Simulation summary

With HSE06 with r2SCAN's spin-orbit shift, we obtain for Sb2Te2Se on Bi2Te3 a calculated upper sheet's gap of 0.762 eV. Calculations on WSi2N4 on PbBi2Te4 with HSE06 with r2SCAN's spin-orbit shift yield a calculated upper sheet's gap of 2.73 eV. With HSE06 with r2SCAN's spin-orbit shift, we obtain for In2Se3-tet/Bi₂Te₃ bilayer a calculated upper sheet's gap of 1.50 eV. With HSE06 with r2SCAN's spin-orbit shift, we obtain for MoSTe/Bi₂Te₃ bilayer (remark: unreliable, as it has next to no gap) a calculated upper sheet's gap of 1.49 eV.